DFT results

Within r2SCAN molecular dynamics, one impact of a neutral 15 eV Ar atom on amorphous SiO₂ grafted with 4.1 Si-CH₃ per nm² (polar angle 0°, incoming line 0.98 Å from H (1.2 Å above top) and 1.54 Å from H (1.4 Å above top), 0 K substrate, depths below the host's highest atom, negative above it) (remark: the total energy wasn't well conserved; one trajectory, not a mean; a learned potential made the glass) is found to have a potential energy change at 1.3 fs of 0.00 eV, a potential energy change at 8.8 fs of 0.21 eV, a potential energy change at 16.3 fs of 1.31 eV, a potential energy change at 25.3 fs of 3.91 eV, a potential energy change at 31.3 fs of 5.44 eV and a potential energy change at 35.8 fs of 5.94 eV.

The recoil ejection of H from the surface of H-passivated Si(100)-2×1 (one H on every dimer atom) after an uptake of 3.4 HF/nm² (single trajectory, H bonded to 1 surface Si atom and 1.92 Å lower than the highest atom, given 3.707 eV of kinetic energy along the outward normal, 1.18 nm² supercell, T = 0 K) was studied in r2SCAN molecular dynamics, where its potential energy change at 2.14 fs equals 1.11 eV, its potential energy change at 4.95 fs equals 2.50 eV, its potential energy change at 9.2 fs equals 3.12 eV, its potential energy change at 15.29 fs equals 3.38 eV and its potential energy change at 23.26 fs equals 3.49 eV.